First-principles data

compound, space group, functional, remark, ΔH_f [eV per atom]
GaGeRu6, P-6m2, DFT (LDA), -, 0.10
Pb6SSe3Te2, C2, PET-OMAD-S (machine-learned potential), -, -0.46
La2SbTe3, P4/nmm, MACE-MPA-0 (machine-learned potential), -, -1.37
NbMo3WAl, Cm, DFT-HSE06, -, -0.08
As4CaP2Sr5, Amm2, DFT-HSE06, -, -1.20
Ru5Ir4, I4/mmm, DFT-HSE06, doubtful: it includes the strain energy of another functional's geometry, 0.00
AlBi2GaO6, Pcc2, DFT-r2SCAN, -, -2.01
In3GaAs4, Pm-3m, MACE-MPA-0 (machine-learned potential), -, -0.02
In4PSb3, R3m, r²SCAN+D3(BJ), doubtful: it includes the strain energy of another functional's geometry, -0.21
Ga2Al3O8, C2/m, DFT-r2SCAN, -, -2.61
Al5Ir4Pt, P4/mmm, DFT-PBEsol, -, -0.93
CoRh3As4P4, P1, optPBE-vdW, doubtful: it includes the strain energy of another functional's geometry, -0.48
Pb2S3Se3Sn4, P2/m, PET-OMat-S (machine-learned potential), -, -0.47
Mg3PdAl, Pmmn, optB88-vdW, doubtful: it includes the strain energy of another functional's geometry, -0.37
Pb4S2SeTe, Cmmm, AM05, -, -0.44
Y7Pd2S2, Imm2, DFT-PBEsol, -, -1.06